Computed values

Within DFT-r2SCAN, HgZn2S2Se (Imm2) is found to have a harmonic mean of the directional hole effective masses of 0.277 m_e. Within r2SCAN+D3(BJ), ThOHI (R-3m) is found to have a harmonic mean of the directional hole effective masses of 1.154 m_e. Within r2SCAN+D3(BJ), Mg2CdZnSe4 (I-42m) is found to have a harmonic mean of the directional hole effective masses of 0.409 m_e. Within DFT-r2SCAN, Cs2PdClBr3 (Amm2) (remark: doubtful) is found to have a harmonic mean of the directional hole effective masses of 3.925 m_e.